{"compound": "reaction SnF(OH)(g) → Sn(OH)(g) + F(g)", "method": "B2GP-PLYP-D3(BJ)//ωB97X-D3(BJ)", "remark": "not checked against measurements", "bond strength (BDE, 0 K) [eV]": 5.30}
{"compound": "the gas-phase dissociation C6F6 → C6F5 + F", "system": "parent molecule: hexafluorobenzene", "method": "ωB97M-V//ωB97X-D3(BJ)", "remark": "not checked against measurements", "bond strength (BDE, 0 K) [eV]": 5.30}